When the reaction [C6H6N]* + Hf(MeCp)2Me2 → Me* + [C6H6N]Hf(MeCp)2Me (Hf(MeCp)2Me2 = dimethylbis(methylcyclopentadienyl)hafnium) at a full inhibitor layer of aniline (bound by aniline → C6H6N* + ½ H2; 5.4 per nm²), less one molecule per cell, on bare Cu(111) slab (1.48 nm² cell, gas at 10 Pa) is calculated with transition-state theory on optB88-vdW//r2SCAN+rVV10 (remark: not checked against measurements; a surface atom is drawn up, over an unknown barrier; with estimated vibrations), the Arrhenius activation energy for desorption of the gaseous product at 250 °C is 1.26 eV and the lg(k_des/s⁻¹) for gaseous product desorption, T = 250 °C is 6.8. We ran optB88-vdW//r2SCAN+rVV10 on the reaction Hf(NEtMe)4 → HfC12H32N4(H)* (in which the surface's O-H bond parts, with what it took from the surface in brackets; Hf(NEtMe)4 = tetrakis(ethylmethylamido)hafnium) on amorphous HfO2 surface with an OH density of 6.7 nm⁻² (1.19 nm² cell) (remark: not checked against measurements; one patch of a glass that a learned potential made) and found that its E(adsorbed products) − E(separated reactants) is -2.92 eV. When the reaction Ru(EtCp)2 → C14H17Ru* + H* (by C-H scission; Ru(EtCp)2 = bis(ethylcyclopentadienyl)ruthenium) at a full inhibitor layer of 1-octanethiol (bound by OctSH → C8H17S* + ½ H2; 5.7 per nm²), less one molecule per cell, on bare Ru(0001) slab (1.57 nm² cell) is calculated with r2SCAN+rVV10 (remark: not checked against measurements; the reference layer relaxed to a lower form), the E(adsorbed products) − E(separated reactants) is 0.64 eV. We ran r2SCAN+rVV10 on the reaction Hf(NMe2)4 → Hf(NMe2)3* + NMe2* (Hf(NMe2)4 = tetrakis(dimethylamido)hafnium) at a full inhibitor layer of (3-aminopropyl)triethoxysilane (bound by APTES → SiC7H18NO2* + C2H5O*; 1.3 per nm²) on bare W(110) slab (1.48 nm² cell) (remark: not checked against measurements; an unconfirmed saddle; the reference layer relaxed to a lower form) and found that its E_TS relative to the separated reactants is 2.08 eV, its E_TS − E_IS, with the adsorbed state as initial state (IS) is 2.79 eV and its ΔE‡ shift of the TS level by the inhibitor (inhibited − uninhibited, best site on each) is 5.66 eV. When H2 adsorbed on TiN(111), with a full layer of O in the places of the next N, and H on one O in three, carrying the product of O-H* + Ru(acac)2(CO)2 → O-Ru(acac)(CO)2* + Hacac (1.62 nm² cell) is calculated with RPBE//r2SCAN+rVV10 (remark: not checked against measurements; the precursor's own reaction is doubtful), the ΔE_ads for the molecularly adsorbed state (negative = stable) is 0.07 eV. When methoxo(methyl)bis(methylcyclopentadienyl)hafnium adsorbed on amorphous SiO2 with 4.1 F per nm² (1.45 nm² cell) is calculated with transition-state theory on optB88-vdW//r2SCAN+rVV10 (remark: not checked against measurements; one patch of a glass that a learned potential made; the adsorbed molecule has a nearly broken bond; the slab has a lower form), the log10 k_des (k_des in s⁻¹) for desorption of the intact molecule at 150 °C is 11.0 and the log10 k_des (k_des in s⁻¹) for desorption of the intact molecule at 250 °C is 13.0.